Computed values

Rb3NaH4 (Pmmm, no. 47), ordered Pmm2 structure by GGA-PBE -> energy relative to the Pmmm ordering 0.000 meV per atom
RhIr (Pmm2, no. 25) by PET-OMat-S (machine-learned potential) -> energy relative to the Pmmm ordering -11.27 meV per atom
CdTi2Si (I4/mmm, no. 139) by PBE+rVV10L (remark: doubtful: it includes the strain energy of another functional's geometry) -> energy relative to the Pmmm ordering 6.981 meV per atom
Sc3GaN4 (C2/c) by r²SCAN -> energy relative to the Pmmm ordering 1.675 meV per atom